Calculated properties

At the DFT-r2SCAN level, one barium and one bismuth atom with their lattice sites swapped in BaBi2Mo4O16 (C2/c) (charge: 0) shows a defect formation energy E_form of a closely spaced antisite pair of 1.26 eV.
According to DFT-r2SCAN, the Heusler Pd2TiAl (100) surface (Fm-3m) (terminated by TiAl over 2 Pd and, on the other side, terminated by 2 Pd over TiAl) has a mean surface energy γ of 2.03 J/m^2 and an average isotropic surface stress (positive = tensile) of 2.8 N/m.